{"compound": "Ag3Sn", "space_group": "Pm-3m, #221", "method": "PBEsol with the coupling to phonons", "Sommerfeld coefficient γ [mJ/(mol K²)]": 3.97}
{"compound": "Mg2PdIn2", "space_group": "I4mm, #107", "method": "r²SCAN+rVV10", "net moment [μB/atom]": 0.00}
{"compound": "K2AgAsBr6", "space_group": "Fm-3m, #225", "method": "r²SCAN+rVV10", "mean electron mass [m_e]": 0.27}
{"compound": "Hf2O3F2", "space_group": "Pmma", "method": "a learned potential, on a structure that the potential relaxed and DFT didn't", "volume by a learned potential, on a structure that it relaxed and DFT didn't [Å³ per atom]": 13.82, "formation energy by a learned potential, on a structure that it relaxed and DFT didn't [eV per atom]": -3.855, "energy above rivals by a learned potential, on a structure that it relaxed and DFT didn't [meV per atom]": 102}
{"compound": "AcInN2", "space_group": "P63/mmc", "method": "hybrid DFT (HSE06)", "calculated least direct gap [eV]": 1.16}
{"compound": "Cu3Cd2Zn", "space_group": "R-3m, #166", "method": "DFT (r2SCAN)", "volume [Å³/atom]": 14.7}
{"compound": "SrCaPd2H4", "space_group": "P4/mmm", "method": "DFT (r2SCAN)", "phonon-limited resistivity at 300 K [μΩ cm]": 10.6}
{"compound": "TaSeS", "space_group": "P3m1, #156", "method": "r²SCAN+rVV10", "width of the hyperbolic range of photon energy [eV]": 0.12, "chroma C*": 25, "lightness L*": 69, "redness a*": 4, "yellowness b*": 24, "least plasma energy over polarisations [eV]": 1.93}
{"compound": "La2MgSi2Te2", "space_group": "R-3m, #166", "method": "DFT (r2SCAN)", "phonon-limited resistivity at 300 K [μΩ cm]": 44.6}
{"compound": "RbSnSb", "space_group": "P6_3mc, #186", "method": "hybrid DFT (HSE06)", "calculated least direct gap [eV]": 0.69}
{"compound": "barium zinc oxide", "space_group": "Cmcm, #63", "method": "DFT (r2SCAN)", "mean electron mass [m_e]": 0.45}
{"compound": "MoNiP2", "space_group": "P6_3/mmc, #194", "method": "r²SCAN, from the optical spectrum", "plasma energy of the free electrons [eV]": 3.39}